Compound, System, Functional, Remark, Binding energy Eb of the chlorine 2p3/2 level with respect to the vacuum level of the surface without adsorbates (calibrated to one measured line) [eV]
adsorbate-free (100) surface of Si0.5Ge0.5 with p(2×2)-ordered tilted dimers, "Cl atom (in Cl5Si2; bonded to Si; Cl-Si 2.10 Å) of reacted Si2Cl6 (split into Cl5Si2 (on Ge) and Cl (on Si)), 0.82 nm⁻² coverage", HSE06 ΔSCF on r2SCAN+rVV10 geometries, "its lab check passed, but had no case like this; one random arrangement of the alloy; other products may be lower", 205.19